Computed values

Compound  Symmetry  Theory  Isochoric specific heat capacity (298 K) [J/(g K)]
GeRuS  Pmn2$_1$, No. 31  DFT (r2SCAN)  0.320
AuIn5Te8  C2  r2SCAN+rVV10  0.190
MnNbF6  P-1  r2SCAN+U  0.654
tetragonal AgInSe$_2$  -  r2SCAN+rVV10  0.252
C2H4K2N8O2  P21/c  r2SCAN+rVV10  0.907
Eu(SeO$_3$)Cl  Pnma, No. 62  DFT (r2SCAN)  0.390
NiMn4O8  C2/m  r2SCAN+U  0.574
Hf$_2$TeS$_6$  C2/m, No. 12  r2SCAN+rVV10  0.303
Gd$_2$TeS$_2$  P$\bar{3}$m1, No. 164  r2SCAN+rVV10  0.232
LaNiF5  C2/c  r2SCAN+U  0.523
K$_6$MnSe$_4$  P6$_3$mc, No. 186  r2SCAN+rVV10  0.440
Gd(SO$_4$)(OH)  P2$_1$/c, No. 14  DFT (r2SCAN)  0.461
HgZnTe2  R3m  r2SCAN+rVV10  0.186
Ba$_2$Si$_5$N$_8$  Pmn2$_1$, No. 31  DFT (r2SCAN)  0.438
Al2O3  Pbcn  DFT (r2SCAN)  0.778
Sn$_3$F$_8$  P2$_1$/c, No. 14  r2SCAN+rVV10  0.470